Computed values

[PBEsol] Pt5Ni (Cmmm): density of states within about 0.2 eV of the Fermi energy = 1.651 states/eV per atom, spin polarization near the Fermi level = -28.15 %, largest local spin magnetic moment μ_spin = 0.679 μ_B
[PBEsol] Ca2SnN2 (C2/m), on the lattice of Ca2FeN2 (remark: doubtful: the average over energy may be far from the value at the Fermi level itself, and can even change the other way): density of states within about 0.2 eV of the Fermi energy = 0.136 states/eV per atom